At the LDA level, SrPb2Te3 [P-3m1, no. 164] shows a lowest ω_opt(Γ) (< 0 if imaginary) of 50.53 cm-1.